Simulation summary

Within r2SCAN meta-GGA, a film, in (001) orientation, of iron antimonide (FeSb2) (slab thickness of about 8 Å) is found to have a work function Φ of 4.39 eV.